Calculated properties

Crystal; Symmetry; Case; Theory; E_form [eV atom⁻¹]; measured
Sn2Se7 (tin selenide); P-31m; no spin; r2SCAN+rVV10; -0.23; -
YZrAsS5; P2_1; -; r2SCAN+rVV10; -1.42; -
V4Co2AlB12 (vanadium cobalt aluminum boride); Immm; -; r2SCAN meta-GGA; -0.56; -
GeNbSbO5; P1; -; r2SCAN+rVV10; -2.09; -
intermetallic PmUSn3; Pmma; -; r2SCAN meta-GGA; -0.54; -
Bi4As2S3; C2/m; -; r2SCAN+rVV10; -0.23; -
Ca2Ag(PO4)2; P-1; -; r2SCAN meta-GGA; -2.55; -
AgSbS2; Fd-3m; -; r2SCAN meta-GGA; -0.19; AgSbS2 (phase not stated): formation enthalpy = -103 kJ/mol (298 K, EMF)
ScSbS3; P2_1/m; -; r2SCAN+rVV10; -1.20; -
K4Ba4Ti3SnRu4O24; P-43m; -; r2SCAN meta-GGA; -2.27; -
Cs2CuInCl6 (cesium copper indium chloride); Fm-3m; -; HSE06 hybrid DFT; -1.50; -
ZnGa(CN2)N; P3m1; -; r2SCAN+rVV10; -0.28; -
intermetallic TiCo7; Fm-3m; -; r2SCAN meta-GGA; -0.05; -
LaW2As5 (lanthanum tungsten arsenide); P-1; -; r2SCAN+rVV10; -0.36; -
Sc7Zr2S11 (scandium zirconium sulfide); P-1; -; r2SCAN+rVV10; -2.14; -
AgInZrTe4 (silver indium zirconium telluride); P1; -; r2SCAN+rVV10; -0.59; -
Hf2VN4 (hafnium vanadium nitride); Pnma; -; r2SCAN+rVV10; -1.61; -
intermetallic Mn3Pt; P-4m2; -; r2SCAN meta-GGA; -0.47; -
LiGeTe2; P-1; -; r2SCAN+rVV10; -0.48; -
Sr2Zn2SiN4; P2_1/c; -; r2SCAN meta-GGA; -0.77; -
intermetallic Rh5BeAl4; P4/mmm; -; r2SCAN meta-GGA; -1.08; -
δ-Ni2Al3; -; -; r2SCAN meta-GGA; -0.64; formation enthalpy = -282.6 kJ/mol, or -0.5858 eV/atom (δ)
ScOsO4 (scandium osmium oxide); P2_12_12; -; r2SCAN meta-GGA; -2.24; -
HfMo3O6 (hafnium molybdenum oxide); R-3; -; r2SCAN meta-GGA; -2.30; -